Relaxed structures from a DFT study of these cases:
- an O vacancy with added 2 H near the interface of monoclinic HfO2(001) on amorphous SiO2
- an O vacancy near the interface of monoclinic HfO2(001) on amorphous SiO2

They can include metastable forms and reference structures, such as a clean host or a free molecule. Learned potentials proposed many of the starting structures, and made any amorphous part.

A periodic cell (H2Hf50O177Si39, charge +1, net moment 1 μB), relaxed in r2SCAN:
268
Lattice="11.4649 0 0 0.1224 11.5557 0 0 0 26.6217" pbc="T T T"
O 0.513 4.069 0.033
O 10.458 1.828 0.091
O 2.859 8.636 0.067
O 7.93 8.839 0.115
O 3.418 11.311 0.068
O 1.155 6.723 0.193
O 6.126 4.159 0.295
O 2.756 2.285 0.504
O 9.634 5.282 0.53
O 0.568 9.3 0.492
O 7.42 0.254 0.618
O 5.453 7.038 0.701
Hf 5.647 11.397 0.69
Hf 3.549 6.784 0.911
Hf 9.98 9.011 0.963
Hf 0.754 2.223 1.197
Hf 7.741 4.481 1.223
Hf 9.097 0.772 1.388
Hf 4.698 3.19 1.37
Hf 2.381 10.092 1.52
Hf 0.119 5.572 1.56
O 3.601 4.911 1.746
Hf 6.815 7.979 1.664
O 1.159 0.301 1.757
O 8.279 2.674 1.81
O 5.889 9.737 1.925
O 10.617 7.345 1.995
O 5.457 1.452 2.371
O 10.105 10.682 2.395
O 0.896 3.763 2.527
O 7.731 6.155 2.451
O 3.27 8.353 2.545
O 10.789 1.74 2.726
O 8.6 8.655 2.732
O 3.857 10.965 2.727
O 6.278 4.02 2.814
O 1.645 6.264 2.821
O 3.524 2.852 3.216
O 10.306 5.102 3.22
O 8.098 0.53 3.289
O 1.229 9.731 3.257
O 5.84 7.548 3.458
Hf 0.311 11.548 3.631
Hf 7.12 2.284 3.669
Hf 2.603 4.614 3.677
Hf 9.484 6.954 3.688
Hf 4.819 9.34 3.727
Hf 3.95 1.042 4.003
Hf 10.847 3.344 4.132
Hf 1.752 7.927 4.101
Hf 8.638 10.283 4.102
Hf 6.297 5.682 4.15
O 1.917 0.792 4.379
O 8.84 3.018 4.497
O 4.309 5.367 4.484
O 6.642 9.927 4.548
O 11.202 7.55 4.558
O 5.86 1.277 5.05
O 10.523 10.534 5.037
O 1.292 3.628 5.087
O 8.203 5.907 5.111
O 3.628 8.228 5.136
O 11.132 1.455 5.324
O 4.324 10.738 5.291
O 6.583 3.765 5.377
O 2.046 6.069 5.41
O 8.919 8.369 5.392
O 3.584 2.047 5.889
O 1.34 8.964 5.9
O 10.484 4.371 5.95
O 5.947 6.644 6.031
O 8.262 11.252 5.957
Hf 1.579 1.736 6.261
Hf 8.472 4.024 6.322
Hf 10.841 8.607 6.326
Hf 6.239 11.007 6.288
Hf 3.905 6.344 6.356
Hf 9.897 0.407 6.689
Hf 5.294 2.753 6.71
Hf 3.097 9.645 6.69
Hf 0.762 5.05 6.772
Hf 7.724 7.277 6.761
O 2.123 11.439 7.008
O 8.963 2.217 7.124
O 4.376 4.543 7.145
O 11.301 6.848 7.231
H 6.733 9.127 7.161
O 10.884 10.273 7.637
O 6.204 1.081 7.668
O 1.652 3.347 7.7
O 8.569 5.655 7.74
O 3.984 7.937 7.751
O 0.097 1.285 7.939
O 4.727 10.503 7.858
O 7.029 3.636 7.988
O 2.43 5.908 8.036
O 9.335 8.203 8.033
O 8.816 0.069 8.52
O 4.278 2.427 8.543
O 2.01 9.289 8.488
O 11.146 4.696 8.615
O 6.665 7.065 8.627
Hf 7.914 1.881 8.901
Hf 5.582 8.801 8.862
Hf 1.135 11.121 8.853
Hf 3.323 4.204 8.972
Hf 10.239 6.502 9.066
Hf 4.757 0.575 9.272
Hf 9.492 9.871 9.31
Hf 0.17 2.884 9.363
Hf 7.098 5.207 9.416
Hf 2.477 7.547 9.443
O 2.747 0.23 9.651
O 7.481 9.237 9.838
O 9.643 2.418 9.873
O 5.103 4.909 9.853
O 0.521 7.098 9.925
H 7.775 8.401 10.238
O 11.296 10.124 10.181
O 6.638 0.814 10.267
O 2.03 3.17 10.295
O 8.965 5.346 10.36
O 4.426 7.759 10.366
O 0.486 0.98 10.532
O 7.324 3.299 10.522
O 5.225 10.221 10.484
O 2.841 5.6 10.639
O 9.678 7.887 10.739
O 4.349 1.608 11.05
O 2.116 8.828 11.108
O 8.979 10.938 11.094
O 11.26 3.867 11.253
Hf 2.342 1.199 11.513
O 6.733 6.156 11.51
Hf 9.224 3.627 11.576
Hf 4.718 5.913 11.632
Hf 0.118 8.23 11.727
Hf 7.079 10.482 11.674
Hf 6.146 2.189 11.795
Hf 10.765 11.546 11.826
Hf 3.876 9.449 11.865
Hf 1.563 4.58 12.035
O 3.06 11.129 12.324
O 7.572 8.771 12.412
O 5.025 3.857 12.482
Hf 8.425 7.005 12.474
O 1.469 6.862 12.575
O 10.996 9.831 12.681
O 9.662 1.648 12.799
O 2.56 2.881 12.829
O 7.244 0.657 12.893
O 7.632 3.065 13.038
O 4.015 7.71 12.984
O 0.722 0.642 13.126
O 9.367 4.945 13.084
O 5.474 10.51 13.089
O 10.497 7.07 13.216
O 3.303 5.39 13.274
Si 4.01 3.101 13.543
O 4.799 1.595 13.592
Si 2.726 6.882 13.593
Si 8.278 1.708 13.661
O 0.488 4.761 13.664
Si 10.605 5.566 13.964
Si 5.036 0.05 14.251
O 1.6 9.816 14.253
O 8.068 6.907 14.414
Si 0.842 11.287 14.458
O 10.787 11.03 15.02
O 3.879 3.499 15.056
O 2.307 7.406 15.067
O 3.922 11.041 15.074
O 8.214 1.683 15.28
O 6.149 0.25 15.388
Si 1.608 8.8 15.536
O 8.956 9.123 15.537
O 10.399 5.366 15.556
O 1.521 0.413 15.71
Si 8.239 7.676 15.813
O 11.52 8.653 15.945
Si 10.347 9.792 15.991
Si 6.895 1.393 16.241
Si 2.904 11.13 16.314
O 6.004 2.75 16.413
O 6.778 7.85 16.446
Si 4.607 3.59 16.487
O 4.778 5.172 16.749
O 2.444 9.603 16.681
O 9.075 6.929 17.007
Si 10.28 5.856 17.097
O 3.546 2.981 17.528
O 10.227 10.369 17.476
O 3.428 0.334 17.568
O 0.201 6.553 17.554
O 7.201 0.795 17.707
O 4.574 7.718 17.666
Si 6.081 8.332 17.806
Si 4.224 6.149 17.926
O 6.317 9.92 17.857
O 2.65 5.971 18.14
O 10.024 4.708 18.249
Si 3.089 1.701 18.386
O 1.512 1.712 18.701
Si 7.032 11.09 18.719
Si 1.233 6.369 18.78
Si 10.069 10.6 19.056
O 5.028 5.651 19.236
O 6.657 7.724 19.209
O 8.472 10.693 19.365
O 10.747 0.384 19.451
O 1.368 7.734 19.613
O 3.986 1.734 19.71
Si 10.726 4.397 19.715
O 0.668 5.201 19.742
Si 0.392 1.479 19.857
O 10.763 9.38 19.871
O 5.945 11.378 19.876
O 11.03 2.847 20
Si 6.163 6.441 20.063
O 7.413 5.477 20.34
Si 0.739 8.93 20.473
O 1.821 10.147 20.45
Si 4.826 0.782 20.702
O 9.816 4.873 20.97
O 1.189 1.018 21.214
O 5.856 1.7 21.529
O 5.461 6.817 21.485
Si 8.342 5.019 21.581
Si 2.196 11.249 21.595
O 3.803 11.55 21.575
O 5.225 4.182 21.971
O 0.536 8.489 22.025
O 7.756 3.596 22.162
Si 6.255 2.997 22.378
Si 5.023 5.684 22.554
O 8.291 6.184 22.734
O 1.697 10.61 23.026
O 3.524 5.801 23.083
Si 0.727 9.328 23.393
O 6.055 2.484 23.914
O 5.974 5.807 23.861
O 10.753 9.794 23.95
Si 7.362 6.584 24.016
O 10.096 0.684 24.317
O 1.678 4.667 24.34
O 7.078 8.147 24.278
O 11.2 2.973 24.397
Si 3.191 5.157 24.538
O 8.247 10.398 24.499
O 3.516 1.421 24.575
O 1.312 8.385 24.572
O 10.675 5.487 24.748
Si 9.779 10.749 24.792
Si 4.793 2.422 24.897
O 4.109 3.876 24.943
Si 0.302 4.345 25.043
Si 11.057 1.601 25.188
O 8.104 6.007 25.349
Si 7.246 9.401 25.302
O 1.098 1.071 25.66
O 3.422 6.214 25.683
O 5.912 10.176 25.742
Si 9.66 6.199 25.777
Si 2.735 1.086 25.957
O 10.117 7.709 26.002
Si 1.358 8.203 26.169
O 5.193 1.818 26.372
O 9.947 10.758 26.415

A periodic cell (H2Hf50O177Si39, charge +1, net moment 1 μB), relaxed in r2SCAN:
268
Lattice="11.4649 0 0 0.1224 11.5557 0 0 0 26.6217" pbc="T T T"
O 0.524 4.092 0.041
O 10.475 1.85 0.092
O 2.872 8.656 0.082
O 7.936 8.849 0.118
O 3.428 11.327 0.076
O 1.166 6.746 0.202
O 6.108 4.167 0.272
O 2.759 2.302 0.493
O 9.645 5.304 0.538
O 0.577 9.32 0.497
O 7.431 0.265 0.625
O 5.455 7.022 0.749
Hf 5.655 11.407 0.68
Hf 3.539 6.795 0.929
Hf 9.993 9.021 0.952
Hf 0.763 2.246 1.205
Hf 7.726 4.524 1.185
Hf 4.678 3.202 1.344
Hf 9.109 0.801 1.379
Hf 2.401 10.114 1.54
Hf 0.126 5.594 1.573
O 3.589 4.918 1.745
Hf 6.81 8.008 1.67
O 1.171 0.327 1.77
O 8.283 2.72 1.767
O 5.864 9.747 1.914
O 10.616 7.364 2.003
O 5.469 1.481 2.343
O 10.108 10.698 2.393
O 0.894 3.784 2.536
O 7.74 6.175 2.456
O 3.281 8.379 2.561
O 10.795 1.757 2.736
O 8.607 8.675 2.727
O 6.27 4.074 2.789
O 1.664 6.282 2.823
O 3.867 10.986 2.751
O 3.528 2.865 3.206
O 10.317 5.132 3.244
O 8.132 0.583 3.284
O 1.222 9.754 3.259
O 5.874 7.586 3.493
Hf 0.217 0.026 3.647
Hf 7.12 2.343 3.612
Hf 2.611 4.621 3.686
Hf 9.487 6.971 3.706
Hf 4.829 9.354 3.769
Hf 3.998 1.065 4.009
Hf 8.681 10.301 4.034
Hf 10.851 3.36 4.147
Hf 6.304 5.696 4.135
Hf 1.761 7.952 4.102
O 1.944 0.804 4.385
O 8.827 3.045 4.493
O 4.315 5.396 4.503
O 6.681 10.043 4.473
O 11.207 7.577 4.558
O 5.916 1.369 5.015
O 1.298 3.634 5.094
O 8.16 5.981 5.149
O 3.603 8.198 5.143
O 10.496 10.601 5.064
O 11.173 1.483 5.343
O 4.309 10.788 5.315
O 6.578 3.859 5.388
O 2.01 6.063 5.417
O 8.949 8.444 5.407
H 7.767 0.791 5.685
O 3.614 2.07 5.876
O 1.366 8.986 5.904
O 8.234 11.467 5.906
O 10.47 4.383 5.952
O 5.884 6.847 6.044
H 5.776 7.904 6.117
Hf 1.638 1.722 6.274
Hf 8.463 4.048 6.342
Hf 10.893 8.605 6.348
Hf 6.173 10.767 6.337
Hf 3.81 6.314 6.396
Hf 5.338 2.725 6.712
Hf 3.148 9.615 6.734
Hf 10.03 0.432 6.764
Hf 0.747 5.024 6.793
Hf 7.824 7.381 6.853
O 2.17 11.434 7.044
O 8.959 2.206 7.096
O 4.407 4.546 7.146
O 11.312 6.838 7.239
O 6.19 0.986 7.643
O 10.907 10.25 7.647
O 1.652 3.321 7.706
O 8.58 5.632 7.777
O 3.971 7.885 7.787
O 0.112 1.258 7.952
O 7.027 3.593 7.99
O 2.414 5.868 8.042
O 9.367 8.17 8.046
O 4.801 10.441 7.959
O 8.856 0.067 8.5
O 4.277 2.407 8.52
O 2.012 9.263 8.496
O 11.15 4.676 8.626
O 6.702 7.033 8.659
Hf 7.915 1.847 8.902
Hf 1.133 11.07 8.892
Hf 3.339 4.184 8.983
Hf 5.667 8.756 8.967
Hf 10.255 6.484 9.102
Hf 4.729 0.577 9.285
Hf 0.176 2.87 9.39
Hf 9.381 9.827 9.366
Hf 7.112 5.186 9.45
Hf 2.505 7.529 9.473
O 2.734 0.218 9.673
O 7.39 9.514 9.703
O 9.643 2.413 9.856
O 5.109 4.87 9.86
O 0.543 7.063 9.937
O 6.611 0.819 10.248
O 11.27 10.108 10.201
O 2.041 3.155 10.302
O 8.98 5.355 10.404
O 4.444 7.702 10.398
O 0.482 0.968 10.542
O 7.344 3.275 10.532
O 5.146 10.214 10.526
O 2.849 5.577 10.641
O 9.703 7.896 10.729
O 4.335 1.606 11.057
O 2.126 8.827 11.104
O 8.975 10.935 11.125
O 11.267 3.836 11.262
Hf 2.33 1.189 11.536
O 6.729 6.089 11.507
Hf 9.226 3.596 11.602
Hf 4.719 5.89 11.65
Hf 7.062 10.44 11.609
Hf 0.124 8.231 11.725
Hf 6.144 2.174 11.801
Hf 10.765 11.516 11.833
Hf 3.869 9.45 11.918
Hf 1.568 4.572 12.049
Hf 8.424 7.005 12.39
O 7.529 8.732 12.352
O 3.049 11.13 12.363
O 5.019 3.832 12.496
O 1.48 6.859 12.575
O 11.001 9.814 12.709
O 9.65 1.636 12.79
O 2.553 2.867 12.846
O 7.226 0.645 12.875
O 7.621 3.049 13.049
O 4.024 7.685 13.006
O 0.714 0.639 13.133
O 9.366 4.914 13.093
O 5.477 10.48 13.097
O 10.496 7.049 13.174
O 3.295 5.37 13.284
O 4.788 1.566 13.602
Si 4.009 3.072 13.554
Si 2.727 6.867 13.605
Si 8.263 1.681 13.654
O 0.485 4.76 13.663
Si 10.596 5.563 13.953
Si 5.045 0.02 14.255
O 1.608 9.81 14.259
O 8.086 6.917 14.358
Si 0.852 11.284 14.465
O 10.802 11.035 15.04
O 3.887 3.487 15.063
O 2.302 7.393 15.076
O 3.943 10.994 15.092
O 8.219 1.658 15.274
O 6.155 0.234 15.393
O 10.412 5.377 15.55
Si 1.601 8.788 15.539
O 8.952 9.132 15.508
O 1.549 0.412 15.703
Si 8.237 7.677 15.761
O 11.51 8.638 15.928
Si 10.343 9.784 15.983
Si 6.903 1.378 16.241
Si 2.913 11.109 16.318
O 6.014 2.736 16.417
O 6.777 7.853 16.404
Si 4.618 3.577 16.491
O 2.425 9.592 16.694
O 4.788 5.158 16.759
O 9.066 6.938 16.972
Si 10.274 5.872 17.085
O 3.552 2.969 17.528
O 10.218 10.334 17.479
O 3.435 0.316 17.573
O 0.188 6.572 17.563
O 7.211 0.783 17.709
O 4.585 7.708 17.65
Si 6.094 8.319 17.777
Si 4.224 6.144 17.923
O 6.327 9.907 17.854
O 2.647 5.977 18.127
O 10.015 4.721 18.239
Si 3.09 1.688 18.38
O 1.512 1.703 18.689
Si 7.037 11.078 18.717
Si 1.231 6.369 18.776
Si 10.069 10.584 19.055
O 5.016 5.655 19.245
O 6.674 7.704 19.178
O 10.75 0.372 19.436
O 8.474 10.682 19.373
O 1.372 7.723 19.629
O 3.983 1.728 19.708
Si 10.723 4.394 19.697
O 0.671 5.189 19.728
Si 0.389 1.473 19.84
O 10.766 9.373 19.883
O 5.947 11.371 19.873
O 11.021 2.84 19.973
Si 6.169 6.441 20.052
O 7.416 5.474 20.341
Si 0.743 8.925 20.479
O 1.826 10.142 20.452
Si 4.828 0.779 20.695
O 9.822 4.867 20.962
O 1.187 1.018 21.201
O 5.856 1.704 21.519
O 5.48 6.828 21.481
Si 8.349 5.015 21.576
Si 2.198 11.253 21.587
O 3.806 11.551 21.574
O 5.228 4.192 21.968
O 0.544 8.492 22.036
O 7.758 3.594 22.157
Si 6.255 3.002 22.366
Si 5.035 5.696 22.549
O 8.307 6.175 22.739
O 1.703 10.623 23.025
O 3.54 5.824 23.088
Si 0.738 9.341 23.396
O 6.052 2.49 23.902
O 5.985 5.812 23.86
Si 7.375 6.582 24.016
O 10.767 9.81 23.958
O 10.101 0.705 24.32
O 1.687 4.709 24.349
O 7.101 8.147 24.28
O 11.232 2.986 24.401
Si 3.206 5.181 24.543
O 8.26 10.407 24.499
O 3.511 1.429 24.566
O 1.328 8.404 24.581
O 10.677 5.494 24.75
Si 9.789 10.767 24.792
Si 4.79 2.43 24.883
O 4.105 3.884 24.939
Si 0.317 4.364 25.049
Si 11.073 1.614 25.188
Si 7.259 9.407 25.298
O 8.108 6.005 25.361
O 1.104 1.065 25.662
O 3.445 6.23 25.696
O 5.925 10.185 25.735
Si 9.668 6.209 25.78
Si 2.739 1.093 25.953
O 10.122 7.721 25.997
Si 1.374 8.226 26.176
O 5.191 1.821 26.356
O 9.955 10.779 26.417

A periodic cell (H2Hf50O177Si39), relaxed in r2SCAN:
268
Lattice="11.4649 0 0 0.1224 11.5557 0 0 0 26.6217" pbc="T T T"
O 0.521 4.082 0.045
O 10.478 1.843 0.092
O 2.878 8.63 0.112
O 7.915 8.836 0.116
O 3.436 11.313 0.071
O 1.157 6.729 0.176
O 6.126 4.151 0.297
O 2.768 2.287 0.505
O 9.639 5.298 0.538
O 0.58 9.312 0.493
O 7.442 0.234 0.646
Hf 5.657 11.399 0.668
O 5.423 6.965 0.9
Hf 3.496 6.753 0.99
Hf 9.993 9.016 0.953
Hf 0.768 2.243 1.21
Hf 7.728 4.51 1.232
Hf 9.109 0.807 1.402
Hf 4.713 3.174 1.389
Hf 0.127 5.584 1.572
Hf 2.412 10.106 1.551
O 3.565 4.852 1.725
Hf 6.807 8.019 1.702
O 1.191 0.324 1.757
O 8.298 2.705 1.795
O 5.789 9.722 1.87
O 10.631 7.359 1.984
O 5.475 1.419 2.362
O 10.148 10.708 2.395
O 0.909 3.779 2.539
O 7.744 6.179 2.467
O 3.291 8.357 2.592
O 10.812 1.762 2.731
O 8.628 8.694 2.709
O 6.286 4.038 2.821
O 1.698 6.286 2.776
O 3.836 10.971 2.782
O 3.565 2.862 3.25
O 10.338 5.131 3.231
O 8.155 0.572 3.307
O 1.243 9.747 3.26
Hf 0.254 0.037 3.643
O 6 7.675 3.609
Hf 7.154 2.343 3.699
Hf 2.607 4.607 3.687
Hf 9.481 6.963 3.688
Hf 4.773 9.31 3.79
H 6.612 11.142 3.795
Hf 3.987 1.045 4.048
Hf 1.739 7.935 4.125
Hf 8.832 10.3 4.077
Hf 10.86 3.36 4.165
Hf 6.314 5.705 4.198
O 6.656 10.287 4.262
O 1.944 0.819 4.397
O 4.31 5.439 4.428
O 8.853 3.079 4.506
O 11.192 7.581 4.552
O 5.883 1.371 5.016
O 10.618 10.57 5.029
O 1.304 3.628 5.101
O 8.232 5.976 5.122
O 3.61 8.196 5.153
O 11.145 1.486 5.33
O 8.917 8.467 5.348
O 4.381 10.763 5.317
O 6.61 3.823 5.393
O 2.023 6.058 5.381
O 3.596 2.032 5.926
O 1.367 8.938 5.923
O 8.31 11.216 5.928
O 10.486 4.401 5.963
O 5.95 6.544 6.096
Hf 1.594 1.719 6.3
Hf 3.88 6.348 6.347
Hf 8.472 4.097 6.372
Hf 10.88 8.609 6.364
Hf 6.329 10.882 6.428
Hf 9.908 0.43 6.713
Hf 5.321 2.742 6.71
Hf 7.697 7.468 6.724
Hf 3.17 9.636 6.726
Hf 0.772 5.047 6.793
O 2.104 11.411 7.001
O 8.954 2.248 7.112
O 4.35 4.53 7.108
O 11.315 6.843 7.235
O 10.86 10.269 7.606
O 6.204 1.058 7.672
O 1.656 3.34 7.713
O 8.493 5.703 7.81
O 4.032 7.895 7.803
O 0.1 1.281 7.943
O 4.659 10.567 7.915
O 7.022 3.624 8.009
O 2.428 5.909 8.019
O 9.336 8.15 8.036
H 5.667 6.707 8.259
O 8.855 0.121 8.531
O 4.305 2.459 8.548
O 2.018 9.275 8.483
O 11.138 4.683 8.618
O 6.507 7.04 8.617
Hf 7.915 1.872 8.912
Hf 5.719 9.021 8.854
Hf 1.091 11.076 8.859
Hf 3.327 4.207 8.965
Hf 10.245 6.502 9.087
Hf 4.737 0.61 9.294
Hf 9.265 9.831 9.315
Hf 0.168 2.874 9.375
Hf 7.167 5.126 9.487
Hf 2.521 7.557 9.454
O 2.707 0.258 9.646
O 5.124 4.96 9.811
O 9.641 2.434 9.879
O 0.547 7.085 9.911
O 7.415 9.255 9.948
O 11.191 10.107 10.141
O 6.627 0.851 10.269
O 2.034 3.171 10.293
O 9.008 5.32 10.402
O 4.417 7.757 10.438
O 0.462 0.967 10.525
O 5.166 10.287 10.499
O 7.334 3.308 10.552
O 2.854 5.586 10.619
O 9.703 7.838 10.764
O 4.326 1.62 11.07
O 2.092 8.874 11.086
O 8.934 10.953 11.114
O 11.281 3.832 11.281
Hf 2.314 1.201 11.511
O 6.754 6.151 11.505
Hf 9.251 3.595 11.626
Hf 4.727 5.97 11.602
Hf 0.112 8.232 11.696
Hf 7.081 10.388 11.68
Hf 6.14 2.161 11.813
Hf 10.739 11.51 11.784
Hf 3.85 9.466 11.87
Hf 1.581 4.587 12.03
O 3.042 11.151 12.347
Hf 8.441 7.032 12.442
O 5.03 3.847 12.465
O 1.485 6.873 12.538
O 7.648 8.794 12.59
O 11.001 9.825 12.677
O 9.648 1.627 12.796
O 2.556 2.886 12.838
O 7.218 0.636 12.909
O 4.002 7.757 13.03
O 0.686 0.634 13.115
O 7.631 3.047 13.057
O 9.4 4.924 13.107
O 5.453 10.482 13.097
O 3.323 5.413 13.25
O 10.513 7.076 13.223
Si 4.018 3.102 13.524
O 4.796 1.587 13.605
Si 2.722 6.892 13.582
Si 8.264 1.675 13.659
O 0.522 4.79 13.671
Si 10.627 5.579 13.967
Si 5.027 0.033 14.244
O 1.581 9.8 14.246
O 8.101 6.849 14.417
Si 0.811 11.268 14.435
O 3.907 3.529 15.035
O 10.763 11.007 15.02
O 2.27 7.379 15.063
O 3.907 11.036 15.072
O 8.21 1.651 15.283
O 6.128 0.227 15.401
Si 1.585 8.779 15.523
O 10.441 5.372 15.567
O 8.934 9.101 15.564
O 1.491 0.391 15.695
Si 8.234 7.637 15.799
O 11.5 8.63 15.941
Si 10.331 9.77 15.989
Si 6.89 1.369 16.236
Si 2.875 11.109 16.295
O 6.002 2.727 16.424
O 6.769 7.814 16.437
Si 4.611 3.576 16.474
O 2.423 9.581 16.67
O 4.789 5.149 16.782
O 9.059 6.901 17.017
Si 10.283 5.854 17.1
O 3.526 2.954 17.489
O 10.236 10.348 17.482
O 3.391 0.303 17.564
O 0.184 6.572 17.593
O 7.208 0.775 17.706
O 4.571 7.703 17.671
Si 6.083 8.31 17.793
Si 4.218 6.136 17.938
O 6.324 9.898 17.856
O 2.642 5.96 18.143
O 10.036 4.692 18.249
Si 3.077 1.683 18.361
O 1.504 1.715 18.7
Si 7.04 11.071 18.712
Si 1.232 6.365 18.796
Si 10.075 10.583 19.056
O 6.656 7.711 19.204
O 5.004 5.654 19.266
O 8.478 10.673 19.368
O 10.748 0.373 19.454
O 1.385 7.722 19.642
O 3.991 1.724 19.676
Si 10.728 4.388 19.715
O 0.672 5.19 19.756
Si 0.39 1.472 19.855
O 10.775 9.373 19.885
O 5.956 11.369 19.873
O 11.025 2.837 20.009
Si 6.157 6.441 20.069
O 7.406 5.473 20.342
Si 0.752 8.926 20.485
O 1.833 10.146 20.452
Si 4.833 0.787 20.678
O 9.813 4.867 20.967
O 1.194 1.016 21.211
O 5.853 1.72 21.501
O 5.474 6.828 21.499
O 3.692 0.005 21.562
Si 8.341 5.019 21.579
Si 2.21 11.253 21.589
O 5.212 4.195 21.978
O 0.558 8.496 22.042
O 7.747 3.601 22.162
Si 6.244 3.006 22.37
Si 5.028 5.697 22.569
O 8.304 6.185 22.73
O 1.727 10.62 23.026
O 3.54 5.841 23.117
Si 0.759 9.341 23.405
O 6.046 2.478 23.9
O 5.995 5.801 23.865
Si 7.378 6.585 24.015
O 10.789 9.814 23.96
O 10.109 0.701 24.321
O 7.092 8.148 24.27
O 11.244 2.982 24.402
O 1.695 4.718 24.371
O 8.279 10.388 24.49
O 3.516 1.428 24.578
Si 3.215 5.189 24.575
O 1.356 8.408 24.585
O 10.676 5.488 24.754
Si 9.803 10.762 24.797
Si 4.793 2.429 24.897
O 4.117 3.885 24.933
Si 0.319 4.362 25.057
Si 11.079 1.611 25.193
O 8.111 6.008 25.35
Si 7.262 9.405 25.294
O 1.11 1.059 25.658
O 3.474 6.227 25.731
O 5.933 10.202 25.698
Si 9.665 6.205 25.785
Si 2.743 1.086 25.965
O 10.11 7.722 25.99
Si 1.385 8.219 26.184
O 5.204 1.819 26.364
O 9.961 10.77 26.418
